Crystal  Theory  Remark  Result
GaN (000-1) contacted by CoSn2  r2SCAN with HSE06 band edges  this method failed its lab check  n-type SBH 1.57 eV; p-type SBH 1.59 eV
film of Cu (100) [Fm-3m] on NiO (100) [Fm-3m]  r2SCAN+rVV10 with HSE06 band edges  this method failed a lab check: a barrier's change between two metals on one substrate  n-type SBH 2.60 eV; p-type SBH 2.03 eV
Re(0001) on BaO-ended BaSnO3(001) (cubic perovskite structure)  r2SCAN+rVV10 with HSE06 band edges  the interface didn't stay intact  n-type SBH -0.94 eV
film of Nb3Si2 (110) [P4/mbm] on CsAgO (110) [I4/m]  r2SCAN+rVV10 with HSE06 band edges  this method failed a lab check: a barrier's change between two metals on one substrate  n-type SBH 0.29 eV; p-type SBH 2.44 eV
WS2 monolayer on a ZrSiSe electrode  r2SCAN+rVV10 with HSE06 band edges  this method failed a lab check: a barrier's change between two contacts, against spectra  n-type SBH 1.141 eV; p-type SBH 0.925 eV
In2AsP (001) contacted by ScRu  r2SCAN with HSE06 band edges  this method failed its lab check  n-type SBH -0.24 eV; p-type SBH 0.99 eV
film of YPt3 (100) [Pm-3m] on CaO2 (001) [I4/mmm]  r2SCAN+rVV10 with HSE06 band edges  this method failed a lab check: a barrier's change between two metals on one substrate  n-type SBH 2.45 eV; p-type SBH 2.66 eV
P-3m1 ZrTe2(0001) on Pmc21 AlInN2(110) [wurtzite (10-10)]  r2SCAN+rVV10 with HSE06 band edges  this method failed a lab check: a barrier's change between two metals on one substrate  n-type SBH 1.29 eV; p-type SBH 1.23 eV
Pd on InAs(001)  r2SCAN with HSE06 band edges  this method failed a lab check: a barrier's change between two contacts on one III–V crystal; this method failed a lab check: a barrier's change between two nitrides or other such compounds on Si or Ge  n-type SBH -0.32 eV; p-type SBH 0.57 eV
ZrSe2 monolayer on a Sn (100) electrode  r2SCAN+rVV10 with HSE06 band edges  this method failed a lab check: a barrier's change between two contacts, against spectra  n-type SBH 0.255 eV; p-type SBH 0.787 eV
Pm-3m NdZn(111) on R-3m Ca2AsI(0001)  r2SCAN+rVV10 with HSE06 band edges  this method failed a lab check: a barrier's change between two metals on one substrate; 4f levels left out  n-type SBH 0.98 eV; p-type SBH 1.12 eV
6H-SiC (0001) contacted by HfRh  r2SCAN with HSE06 band edges  this method failed its lab check  n-type SBH 1.12 eV; p-type SBH 1.79 eV
Si (111) contacted by La5Si3, with S segregated at the interface  r2SCAN with HSE06 band edges  this method failed its lab check  n-type SBH 0.41 eV; p-type SBH 0.71 eV
Au (001)/CaZrO3 (001) interface  r2SCAN+rVV10 with HSE06 band edges  -  n-type SBH 2.73 eV
I41/amd Mo2N(001) on P63/mmc BN(0001)  r2SCAN+rVV10 with HSE06 band edges  this method failed a lab check: a barrier's change between two metals on one substrate  n-type SBH 1.63 eV; p-type SBH 3.89 eV
Cu3Au (111)/baddeleyite-structured HfO2 (001) interface  r2SCAN+rVV10 with HSE06 band edges  -  n-type SBH 1.89 eV
film of Mn3Ga (112) [I4/mmm] on SrAgP (10-12) [P6_3/mmc]  r2SCAN+rVV10 with HSE06 band edges  this method failed a lab check: a barrier's change between two metals on one substrate  n-type SBH 0.82 eV; p-type SBH 0.13 eV
HfS2 monolayer on an Os (0001) electrode  r2SCAN+rVV10 with HSE06 band edges  this method failed a lab check: a barrier's change between two contacts, against spectra  n-type SBH 0.423 eV; p-type SBH 1.631 eV
ZnO (0001) contacted by ScNi2  r2SCAN with HSE06 band edges  this method failed its lab check  n-type SBH -0.61 eV; p-type SBH 3.11 eV
film of TiW (111) [Fd-3m] [bcc (111)] on Sm2O2Te (103) [I4/mmm]  r2SCAN+rVV10 with HSE06 band edges  this method failed a lab check: a barrier's change between two metals on one substrate; 4f levels left out  n-type SBH 0.47 eV; p-type SBH 1.56 eV
Si (111) contacted by Fe5Si3, with P segregated at the interface  r2SCAN with HSE06 band edges  this method failed its lab check  n-type SBH 0.38 eV; p-type SBH 0.74 eV
β-Ga2O3 (100) contacted by Ni2P  r2SCAN with HSE06 band edges  this method failed its lab check  n-type SBH 0.47 eV; p-type SBH 3.72 eV
β-Ga2O3 (001) contacted by Zr3Si2  r2SCAN with HSE06 band edges  this method failed its lab check  n-type SBH -0.10 eV; p-type SBH 4.28 eV
Pm-3m LaPb3(110) on F-43m GaP(110)  r2SCAN+rVV10 with HSE06 band edges  this method failed a lab check: a barrier's change between two metals on one substrate  n-type SBH 1.31 eV; p-type SBH 0.90 eV